According to r2SCAN+rVV10 with HSE06 band edges, a film of cubic HfN(100) on zircon-type HfSiO4(110) (remark: this method failed a lab check: a barrier's change between two metals on one substrate) has an electron injection barrier of 1.25 eV and a hole injection barrier of 6.04 eV. At the r2SCAN+rVV10 level, Pm-3m RuAl(110) on C2/m As2Te3(100), fit 4 (remark: this method failed a lab check: work of separation) shows a W_sep of 1.91 J/m2. At the r2SCAN meta-GGA level, PtSc on amorphous Al2O3 (remark: a learned potential made the glass) shows a vacuum work function of the separated metal slab of 3.09 eV and a work of separation with slabs frozen at the interface geometry of 2.85 J/m2. According to r2SCAN+rVV10, tetragonal CuInSe2(110) on tetragonal SnO2(100) has a W_sep of 0.507 J/m2, a shortest nearest-neighbor distance across the interface of 2.04 Å and an interface dipole Δ of -1.10 eV. At the r2SCAN+rVV10 level, MgCu2-type ZrW2(110) on orthorhombic MgB7(011) (remark: this method failed a lab check: work of separation) shows a W_sep of 4.54 J/m2. At the r2SCAN+rVV10 with HSE06 band edges level, I-42d CdGeAs2(100) on P63mc ZnO(10-10) shows a valence band lineup (CdGeAs2 measured from ZnO) of 1.95 eV and a conduction band lineup (CdGeAs2 measured from ZnO) of -0.122 eV. According to r2SCAN+rVV10, hexagonal PdTe(10-10) on cubic BAs(110) (remark: this method failed a lab check: work of separation) has a W_sep of 1.21 J/m2. According to r2SCAN+rVV10, I4/mmm Ca2ZnN2(001) on F-43m InP(100), fit 2 has a shortest nearest-neighbor distance across the interface of 1.71 Å.